Calculated properties

compound; case; method; remark; log10 of the net rate per site in s⁻¹, ignoring competing reactions (150 °C); log10 of the net rate per site in s⁻¹, ignoring competing reactions (250 °C); log10 of the net rate per site in s⁻¹, ignoring competing reactions (350 °C)
amorphous Si3N4 with 4.3 NH2 and 4.3 NH per nm²; "reaction Mo(CO)6 → MoC6O6(NH2)* (in which the surface's Si-N bond parts, with what it took from the surface in brackets) at a full inhibitor layer of benzotriazole (bound by benzotriazole + NH2* → C6H4N3* + NH3; 3.4 per nm²), less one molecule per cell,, 1.16 nm² cell, gas at 10 Pa"; transition-state theory on r²SCAN+rVV10; "not checked against measurements; from a constrained structure, not a true saddle; its edge-sharing tetrahedra may be unusually reactive; one patch of a glass that a learned potential made; the final products' energy is unknown; the slab has a lower form; with estimated vibrations"; -36.5; -29.6; -24.9